formula & system & theory & remark & initial-state In 1s core-level shift (CLS) from the mean In binding energy in the defect-free film [eV] & In 1s BE shift (initial state only, same atom, defective minus pristine) [eV] \\
\hline
a-InGaZnO4 & In atom (bonded to 6 O; 3.25 Å from the defect) at interstitial H (charge -1; as H on metal; nearest metals Zn at 1.6 Å, Zn at 1.8 Å, Ga at 2.6 Å, Zn at 2.7 Å and In at 3.2 Å) & DFT-r2SCAN & not checked against measurements; a learned potential made the glass; usually not the lowest form at this charge; without the cell's charged background, about 0.2 eV higher per unit of positive charge; with the core hole its sign may differ & -0.08 & -0.02 \\